Computed values

a-HfO2 with an OH site density of 6.7 sites/nm², reaction [C6H5N]H* + ZnEt2 → [C6H5N]ZnEt* + C2H6 (ZnEt2 = diethylzinc) at a full inhibitor layer of aniline (bound by aniline + OH* → C6H6N* + H2O; 4.2 per nm²), 1.19 nm² supercell, gas pressure 10 Pa; transition-state theory on optB88-vdW//r2SCAN+rVV10 (remark: not checked against measurements; one patch of a glass that a learned potential made; with estimated vibrations); log10 of the net rate per site in s⁻¹, ignoring competing reactions (150 °C): -14.7; log10 of the net rate per site in s⁻¹, ignoring competing reactions (250 °C): -12.2; log10 of the net rate per site in s⁻¹, ignoring competing reactions (350 °C): -10.6
clean (110) surface of tungsten, reaction MoO2(acac)2 → C10H13MoO6* + H* (by C-H scission; MoO2(acac)2 = bis(acetylacetonato)dioxomolybdenum) at a full inhibitor layer of butanethiol (bound by BuSH → C4H9S* + ½ H2; 6.1 per nm²), less one molecule per cell,, 1.48 nm² supercell, gas pressure 10 Pa; transition-state theory on optB88-vdW//r2SCAN+rVV10 (remark: not checked against measurements; an unconfirmed saddle; assumes that the H is carried off; the reference layer relaxed to a lower form; with estimated vibrations); log10 of the net rate per site in s⁻¹, ignoring competing reactions (150 °C): -8.9; log10 of the net rate per site in s⁻¹, ignoring competing reactions (250 °C): -8.3; log10 of the net rate per site in s⁻¹, ignoring competing reactions (350 °C): -7.9
α-cristobalite SiO2(101) with 4.9 OCH3 per nm², reaction MoOCl4 → MoOCl4* (with its Mo=O added across a bond of the surface's Si, which opens), 1.63 nm² cell, gas at 10 Pa; transition-state theory on optB88-vdW//r2SCAN+rVV10 (remark: r2SCAN+rVV10 missed its lab check on sticking probabilities; the product can fall back, so it assumes a further step that takes 1 s; with estimated vibrations); log10 of the net rate per site in s⁻¹, ignoring competing reactions (150 °C): -27.9; log10 of the net rate per site in s⁻¹, ignoring competing reactions (250 °C): -23.1; log10 of the net rate per site in s⁻¹, ignoring competing reactions (350 °C): -21.4; log10 of the net rate per site in s⁻¹, ignoring competing reactions (450 °C): -20.5
pristine (100) surface of TiN, reaction [C5H7O2]* + Ru(cymene)(chd) → [C5H7O2]Ru(cymene)* + chd (Ru(cymene)(chd) = (1,3-cyclohexadiene)(p-cymene)ruthenium) at a full inhibitor layer of acetylacetone (enol) (bound by Hacac → C5H7O2* + ½ H2; 3.4 per nm²), less one molecule per cell,, 1.78 nm² supercell, gas pressure 10 Pa; transition-state theory on r2SCAN+rVV10 (remark: not checked against measurements; a higher saddle may lie on the way; a spectator ligand has slipped on or left its metal; from a constrained structure, not a true saddle; its electronic state is in doubt; with estimated vibrations); log10 of the net rate per site in s⁻¹, ignoring competing reactions (150 °C): -29.0; log10 of the net rate per site in s⁻¹, ignoring competing reactions (250 °C): -23.9; log10 of the net rate per site in s⁻¹, ignoring competing reactions (350 °C): -20.5
clean (0001) surface of ruthenium, reaction Ru(tmm)(CO)3 → C7H5O3Ru* + H* (by C-H scission; Ru(tmm)(CO)3 = tricarbonyl(trimethylenemethane)ruthenium) at a full inhibitor layer of octylphosphonic acid (bound by OctPO3H2 → PC8H18O3* + ½ H2; 5.7 per nm²), 1.57 nm² supercell, gas pressure 10 Pa; transition-state theory on rev-vdW-DF2//r2SCAN+rVV10 (remark: not checked against measurements; an inhibitor lifts off the surface, over an unknown barrier; from a constrained structure, not a true saddle; includes a rearrangement of the surface; the final products' energy is unknown; the inhibitors move aside, over an unknown barrier; with estimated vibrations); log10 of the net rate per site in s⁻¹, ignoring competing reactions (150 °C): -100.3; log10 of the net rate per site in s⁻¹, ignoring competing reactions (250 °C): -81.4; log10 of the net rate per site in s⁻¹, ignoring competing reactions (350 °C): -68.5
clean (111) surface of copper, reaction [C3H7O]* + Hf(NMe2)4 → NMe2* + [C3H7O]Hf(NMe2)3 (Hf(NMe2)4 = tetrakis(dimethylamido)hafnium) at a full inhibitor layer of isopropanol (bound by iPrOH → C3H7O* + ½ H2; 3.4 per nm²), less one molecule per cell,, 1.48 nm² supercell, gas pressure 10 Pa; transition-state theory on r2SCAN+rVV10 (remark: not checked against measurements; from a constrained structure, not a true saddle; the products lie above the transition state; the top may be a constrained point on the way into the layer; with estimated vibrations); log10 of the net rate per site in s⁻¹, ignoring competing reactions (150 °C): -5.5; log10 of the net rate per site in s⁻¹, ignoring competing reactions (250 °C): -5.5; log10 of the net rate per site in s⁻¹, ignoring competing reactions (350 °C): -5.4